DFT results

When BAl3N2As2 (Cmm2) is calculated with TASK, the density of states within about 0.2 eV of the Fermi level is 0.184 states/eV per atom.
When EuPd5 (P6/mmm) is calculated with PBEsol, the density of states within about 0.2 eV of the Fermi level is 2.664 states/eV per atom, the spin polarisation near the Fermi level is 67.09 % and the largest spin moment on one atom is 6.404 μB.
When BaNbS3 (Pm-3m) (+1.5% biaxial strain in the (001) plane, other dimensions held) is calculated with PBEsol, the density of states within about 0.2 eV of the Fermi level is 0.290 states/eV per atom, the energy relative to the unstrained cell is 6.354 meV/atom and the mean in-plane stress, positive in tension is 3.026 GPa.
When Sc2Ti6N (Fm-3m) (+3% uniaxial strain along [001], other dimensions held) is calculated with MS-B86bl, the density of states within about 0.2 eV of the Fermi level is 1.393 states/eV per atom.
When LiMgIr4Sn4 (Pmm2) (-0.75% biaxial strain in the (001) plane) is calculated with BLYP, the density of states within about 0.2 eV of the Fermi level is 0.413 states/eV per atom.
When YPt3B2 (P6/mmm) is calculated with BEEF-vdW, the density of states within about 0.2 eV of the Fermi level is 0.652 states/eV per atom.
We ran HSE06 on Ba2MgZnN (P4/mmm) and found that its density of states within about 0.2 eV of the Fermi level is 0.569 states/eV per atom.
We ran PBEsol on LaY2RhPd2In3 (Amm2) and found that its density of states within about 0.2 eV of the Fermi level is 0.716 states/eV per atom.
We ran mTASK on CoB (P-6m2) (on the lattice of RuB) and found that its density of states within about 0.2 eV of the Fermi level is 0.396 states/eV per atom, its mean Fermi velocity is 5.546 10⁵ m/s, its spin polarisation near the Fermi level is -18.73 % and its largest spin moment on one atom is 1.437 μB.
When CoNi3Ag2 (P3m1) is calculated with PBEsol, the density of states within about 0.2 eV of the Fermi level is 1.131 states/eV per atom, the spin polarisation near the Fermi level is -69.00 % and the largest spin moment on one atom is 1.759 μB.
When Mo4IrRhCo2 (P4/mmm) is calculated with HSE06, the density of states within about 0.2 eV of the Fermi level is 0.374 states/eV per atom, the shear modulus (Hill average) is 155.5 GPa, the Young's modulus (Hill average) is 398.6 GPa, the elastic constant C11 is 432.2 GPa, the elastic constant C12 is 289.6 GPa and the elastic constant C13 is 190.0 GPa.
When KCu4S3 (P4/mmm) is calculated with LDA, the density of states within about 0.2 eV of the Fermi level is 0.482 states/eV per atom.